Calculated properties

Calculations on gaseous Fe(CO)4(PF3) (name: tetracarbonyl(trifluorophosphine)iron) with B2GP-PLYP-D3(BJ)//ωB97X-D3(BJ) (remark: not checked against measurements; the double hybrid and the other functionals disagree) yield a vertical IE of 10.00 eV and an adiabatic ionization potential of 9.50 eV.
Calculations on gaseous RhClBr (name: bromochlororhodium) with r2SCAN-D4//ωB97X-D3(BJ) (remark: not checked against measurements; this method's vertical and adiabatic electronic energies are in an impossible order, so at least one is poor) yield a vertical IE of 9.42 eV.
Calculations on gaseous ZnMe(NC4H8) (name: methyl(pyrrolidino)zinc) with CCSD(T)//ωB97X-D3(BJ) (remark: not checked against measurements) yield a vertical IE of 7.54 eV and an adiabatic ionization potential of 7.17 eV.
With ωB97M-V//ωB97X-D3(BJ), we obtain for gaseous LaEt2(NH2) (name: amidodiethyllanthanum) (remark: not checked against measurements) a vertical IE of 7.57 eV, an adiabatic ionization potential of 6.55 eV, an electron affinity (adiabatic) of 0.18 eV and an E(neutral) − E(anion) at the anion's equilibrium geometry of 0.46 eV.
Calculations on gaseous Zr(NMe2)3(SMe) (name: tris(dimethylamido)(methanethiolato)zirconium) with ωB97M-V//ωB97X-D3(BJ) (remark: not checked against measurements) yield a vertical IE of 7.85 eV, an adiabatic ionization potential of 7.13 eV, an electron affinity (adiabatic) of 0.03 eV and an E(neutral) − E(anion) at the anion's equilibrium geometry of 0.49 eV.
With PBE0-D3(BJ)//ωB97X-D3(BJ), we obtain for gaseous YCl3(thf) (name: trichloro(tetrahydrofuran)yttrium) (remark: not checked against measurements) a vertical IE of 10.11 eV, an adiabatic ionization potential of 9.49 eV, an electron affinity (adiabatic) of 0.38 eV and an E(neutral) − E(anion) at the anion's equilibrium geometry of 1.16 eV.
With B2GP-PLYP-D3(BJ)//ωB97X-D3(BJ), we obtain for gaseous TaF4(NiPr2) (name: (diisopropylamido)tetrafluorotantalum) (remark: not checked against measurements) a vertical IE of 9.57 eV, an electron affinity at the fixed neutral geometry of -0.08 eV, an electron affinity (adiabatic) of 0.63 eV and an E(neutral) − E(anion) at the anion's equilibrium geometry of 1.33 eV.
With PBE0-D3(BJ)//ωB97X-D3(BJ), we obtain for gaseous Pt(OH)(acac) (name: (acetylacetonato)(hydroxo)platinum) (remark: not checked against measurements) a vertical IE of 8.06 eV, an adiabatic ionization potential of 7.65 eV, an electron affinity at the fixed neutral geometry of 0.99 eV, an electron affinity (adiabatic) of 1.51 eV and an E(neutral) − E(anion) at the anion's equilibrium geometry of 2.20 eV.